{"compound": "(010)-oriented NbPd2 surface", "space_group": "Immm", "system": "9.8-Å-thick slab", "method": "HSE", "density of states N(E) averaged over approximately E_F ± 0.2 eV [states/eV per atom]": 0.563}
{"compound": "(11-20)-oriented CoPt3 surface", "space_group": "R-3m", "system": "8.2-Å-thick slab", "method": "optB88-vdW", "density of states N(E) averaged over approximately E_F ± 0.2 eV [states/eV per atom]": 1.407, "near-E_F spin polarization [%]": -27.29, "largest atomic spin magnetic moment [Bohr magnetons]": 2.103}
{"compound": "TiVCrMn", "space_group": "F-43m", "method": "r2SCAN+rVV10", "density of states N(E) averaged over approximately E_F ± 0.2 eV [states/eV per atom]": 1.097, "⟨v_F⟩ [10⁵ m/s]": 3.809}
{"compound": "(110)-oriented V4MnAl surface", "space_group": "P4/mmm", "system": "6.3-Å-thick slab", "method": "GGA-PBEsol", "remark": "doubtful", "density of states N(E) averaged over approximately E_F ± 0.2 eV [states/eV per atom]": 1.218, "near-E_F spin polarization [%]": -10.70, "largest atomic spin magnetic moment [Bohr magnetons]": 0.926}
{"compound": "(101)-oriented La4YAu5 surface", "space_group": "P4/mmm", "system": "14.4-Å-thick slab", "method": "r2SCAN+SOC", "density of states N(E) averaged over approximately E_F ± 0.2 eV [states/eV per atom]": 0.740}
{"compound": "(100)-oriented SrIrBN surface", "space_group": "P4/nmm", "system": "9.4-Å-thick slab", "method": "GGA-PBEsol", "density of states N(E) averaged over approximately E_F ± 0.2 eV [states/eV per atom]": 0.617}
{"compound": "Zr4Al", "space_group": "I4/m", "method": "r2SCAN-L", "density of states N(E) averaged over approximately E_F ± 0.2 eV [states/eV per atom]": 1.259}
{"compound": "Sc2Pd2Ag", "space_group": "P4/mbm", "method": "r²SCAN", "remark": "doubtful", "density of states N(E) averaged over approximately E_F ± 0.2 eV [states/eV per atom]": 0.837}
{"compound": "(10-10)-oriented V2WB6 surface", "space_group": "P6/mmm", "system": "4.5-Å-thick slab", "method": "TM", "remark": "doubtful", "density of states N(E) averaged over approximately E_F ± 0.2 eV [states/eV per atom]": 0.313}
{"compound": "ordered InP0.2As0.8", "space_group": "I4/mmm", "method": "MS0", "density of states N(E) averaged over approximately E_F ± 0.2 eV [states/eV per atom]": 0.515}
{"compound": "(100)-oriented Ir3Zn surface", "space_group": "Imm2", "system": "8.2-Å-thick slab", "method": "GGA-PBEsol", "density of states N(E) averaged over approximately E_F ± 0.2 eV [states/eV per atom]": 0.955}
{"compound": "PdCu3", "space_group": "P6_3/mmc", "method": "HISS", "density of states N(E) averaged over approximately E_F ± 0.2 eV [states/eV per atom]": 0.222}